Computed values

When a 5-atom Sn cluster on Si(111), with one H on each top Si atom (lowest form found, unreacted with the surface) is calculated with DFT-PBEsol (remark: the same calculation in r2SCAN+rVV10 missed its lab check; rests on an intact structure that is metastable against reacting with the surface; the program warned about an electronic state), the binding energy per atom against free atoms (positive if bound) is 2.77 eV.

When Sb6 cluster on freestanding monolayer MoS2 with one in 16 top S atoms missing (lowest total energy among the structures sampled, no cluster-surface reaction) is calculated with r2SCAN+rVV10 (remark: this method missed its lab check), the binding energy per atom against free atoms (positive if bound) is 2.66 eV.